Simulation summary

| formula | space group | case | method | PAW-sphere p spin population of the atom [electrons] |
|---|---|---|---|---|
| alpha-quartz silicon dioxide | P3₂21 | B–S complex (B_Si–S_O), charge 0, spin 1/2, about C1 symmetry, nucleus: O with 2 Si at 1.61 Å, 3.19 Å from the atom with the most spin | HSE06 hybrid DFT | 0.008 |